Simulation summary

formula	symmetry	case	functional	result
orthorhombic PW	-	+1.5% (001) biaxial strain	DFT-r2SCAN	lowest optical phonon frequency at Γ (imaginary shown as negative) 122.8 1/cm
Cs4AuHCl2	P2/m	+0.5% uniaxial strain along [010]	DFT-HSE06	lowest optical phonon frequency at Γ (imaginary shown as negative) 24.59 1/cm
CGe	P4₂/mnm	-	DFT-PBEsol	lowest optical phonon frequency at Γ (imaginary shown as negative) 74.31 1/cm; κl,avg (300 K) 208.5 W/m-K; κ_lat ⊥ c at 300 K 182.2 W/m-K; κL,c(300 K) 261.0 W/m-K; average lattice thermal conductivity of the isotopically pure crystal at 300 K 312.1 W/m-K
Al₃VZr₂	R3̄m	uniaxially strained by +2.4% along [0001]	DFT-HSE06	lowest optical phonon frequency at Γ (imaginary shown as negative) 138.0 1/cm
BaBrLuO₆	P312	pressure: 6 GPa	DFT-PBEsol	lowest optical phonon frequency at Γ (imaginary shown as negative) -68.63 1/cm
CsAuF6	R-3	-2% biaxial strain in the (10-10) plane	DFT-PBEsol	lowest optical phonon frequency at Γ (imaginary shown as negative) 49.88 1/cm; average ε∞ 2.515; n∞ (orientational average) 1.586
ScSiY	I4/mmm	-	DFT-PBEsol	lowest optical phonon frequency at Γ (imaginary shown as negative) 111.2 1/cm
CuSiBiS	R3m	-	DFT-PBEsol	lowest optical phonon frequency at Γ (imaginary shown as negative) 43.94 1/cm
AlAs₂Ga₅Sb₄	P3m1	-	DFT-PBEsol	lowest optical phonon frequency at Γ (imaginary shown as negative) 29.43 1/cm
C₃Ge₂Si₃	P3m1	+3% [112̄0]/[11̄00] shear strain	PET-OMAD-S (machine-learned potential)	lowest optical phonon frequency at Γ (imaginary shown as negative) 95.05 1/cm
LiNSr	P4₂/mmc	-	DFT-PBEsol	lowest optical phonon frequency at Γ (imaginary shown as negative) 119.0 1/cm; κl,avg (300 K) 10.99 W/m-K; κ_lat ⊥ c at 300 K 12.91 W/m-K; κL,c(300 K) 7.160 W/m-K; average lattice thermal conductivity of the isotopically pure crystal at 300 K 11.17 W/m-K
hexagonal Co₃N	-	-	PET-OMat-S (machine-learned potential)	lowest optical phonon frequency at Γ (imaginary shown as negative) 135.9 1/cm